{"formula": "Ag3CuIn2", "sg": "Pm", "xc": "r²SCAN", "d_min(Ag–first shell) [Å]": 2.837, "maximum distance from Ag to its first-shell neighbors [Å]": 3.111}